DFT results

| Compound | Space group | Case | Method | Position of filled surface states above the valence band edge [eV] | Direction-averaged surface stress (tensile positive) [N/m] |
|---|---|---|---|---|---|
| La3BiO3 | C2/m | (100) surface, ending in O over La2Bi | DFT-r2SCAN | 0.35 | 0.9 |